Simulation summary

At the HSE06 hybrid DFT level, the (Be_C + Al_C) complex in carbon (C) (Fd-3m, #227) (charge 0, spin 1/2, about Cs symmetry, nucleus: C with 3 C at 1.50 to 1.51 Å and 1 Al at 1.97 Å, with the most spin) shows a principal ¹³C hyperfine value (smallest in size) of 38.1 MHz, a principal ¹³C hyperfine value (middle in size) of 38.9 MHz, a principal ¹³C hyperfine value (largest in size) of 168 MHz and a core-polarization part of the isotropic ¹³C hyperfine coupling of -49.5 MHz. At the HSE06 hybrid DFT level, the Ru_Si defect in 3C-silicon carbide (3C polytype, charge +1, spin 1/2, about D2d symmetry, nucleus: C with 4 Si at 1.88 to 1.89 Å, 4.75 Å from the atom with the most spin, mean of 4 alike) shows a principal ¹³C hyperfine value (smallest in size) of 2.50 MHz, a principal ¹³C hyperfine value (middle in size) of 2.55 MHz, a principal ¹³C hyperfine value (largest in size) of 4.94 MHz and a core-polarization part of the isotropic ¹³C hyperfine coupling of -0.65 MHz. According to HSE06 hybrid DFT, the (Si_B + C_B) complex in c-boron nitride (charge +1, spin 1/2, about Cs symmetry, nucleus: C with 3 N at 1.45 Å, part of the defect and with the most spin) (remark: this charge is never the stable one) has a principal ¹³C hyperfine value (smallest in size) of 107 MHz, a principal ¹³C hyperfine value (middle in size) of 107 MHz, a principal ¹³C hyperfine value (largest in size) of 346 MHz and a core-polarization part of the isotropic ¹³C hyperfine coupling of -98.0 MHz. According to HSE06 hybrid DFT, the (F_O + C_Al) complex in sapphire (aluminium oxide) (charge +1, spin 1/2, about C1 symmetry, nucleus: C with 3 O at 1.39 to 1.40 Å, part of the defect and with the most spin) has a principal ¹³C hyperfine value (smallest in size) of 305 MHz, a principal ¹³C hyperfine value (middle in size) of 306 MHz, a principal ¹³C hyperfine value (largest in size) of 546 MHz and a core-polarization part of the isotropic ¹³C hyperfine coupling of -87.8 MHz. According to HSE06 hybrid DFT, C on O's site next to Ti on In's site in bixbyite In2O3 (Ia-3) (charge +2, spin 1/2, on the In site with 6 O at a mean 2.19 Å, about C1 symmetry, nucleus: C with 1 O at 1.37 Å, 1 Ti at 1.99 Å and 2 In at 2.40 to 2.46 Å, part of the defect and with the most spin) has a principal ¹³C hyperfine value (smallest in size) of -2.58 MHz, a principal ¹³C hyperfine value (middle in size) of -12.0 MHz, a principal ¹³C hyperfine value (largest in size) of 138 MHz and a core-polarization part of the isotropic ¹³C hyperfine coupling of -57.6 MHz.